Calculated properties

Ti at a Sc site of the [1-10] Σ3 (112) symmetric tilt grain boundary in ordered L1_2 Al3Sc, solute on the Sc site 3.4 Å away from the interface plane, boundary area of 1.64 nm² per solute atom
functional: DFT (r2SCAN)
remark: not checked against measurements
solute segregation energy, referenced to a substitutional site in bulk Al3Sc (negative values favour segregation): 0.01 eV

Al_Sc substitutional defect at the Al3Sc(111)/Ru(0001) coincidence-lattice interface, substituting on the most compressed Sc site, one antisite atom per 0.87 nm², matched at 3:13 surface cells, rotated by 16.1°, Ru strained by 2.7% and 2.7%
functional: DFT (r2SCAN)
remark: not checked against measurements; an idealized interface, with no sites tried inside the Ru
solute segregation energy, referenced to a substitutional site in bulk Al3Sc (negative values favour segregation): -1.47 eV

S substituting for Al at the coincidence interface of Al3Sc(111) with Ti-terminated TiN(111), one impurity atom per 0.87 nm², near-coincidence match of 1:4 surface cells, in-plane rotation 0°, misfit accommodated by straining TiN -3.4% and -3.4%
functional: RPBE
remark: not checked against measurements; an idealized interface, with no sites tried inside the TiN
energy of the solute at its most stable segregation site minus that on a substitutional site in bulk Al3Sc: -0.70 eV

P substituting for Sc at the coincidence interface of Al3Sc(111) with two sheets of graphene, one solute atom per 0.87 nm², matched at 3:16 surface cells, rotated by 30°, graphene strained by 1.8% and 1.8%
functional: r2SCAN+rVV10
remark: not checked against measurements; an idealized interface, with no sites tried inside the graphene; the solute relaxes over 1 Å off that site
energy of the solute at its most stable segregation site minus that on a substitutional site in bulk Al3Sc: -2.02 eV

S replacing Sc at the coincidence heterointerface of Al3Sc(111) and the N-terminated (0001) face of WC-prototype TaN, one impurity atom per 0.87 nm², near-coincidence match of 1:4 surface cells, in-plane rotation 0°, misfit accommodated by straining TaN -1.6% and -1.6%
functional: RPBE
remark: not checked against measurements; an idealized interface, with no sites tried inside the TaN
energy of the solute at its most stable segregation site minus that on a substitutional site in bulk Al3Sc: -0.83 eV

Al3Sc(111)/SiO2(0001) coincidence interface (α-quartz, O-terminated), S on Al site, one impurity atom per 0.87 nm², near-coincidence match of 3:4 surface cells, in-plane rotation 30°, misfit accommodated by straining SiO2 1.7% and 1.7%
functional: DFT (r2SCAN)
remark: not checked against measurements; an idealized interface, with no sites tried inside the SiO2; the partner has distorted; a lower structure may exist
energy of the solute at its most stable segregation site minus that on a substitutional site in bulk Al3Sc: -3.04 eV

P_Al substitutional defect at the Al3Sc(111)/Ti(0001) coincidence-lattice interface, 1 solute per 0.87 nm², 1:4 surface unit cell match, twist angle 0°, Ti strain -1.6% and -1.6%
functional: DFT (r2SCAN)
remark: not checked against measurements; an idealized interface, with no sites tried inside the Ti; a lower structure may exist; a lower, rearranged form isn't counted
energy of the solute at its most stable segregation site minus that on a substitutional site in bulk Al3Sc: -1.00 eV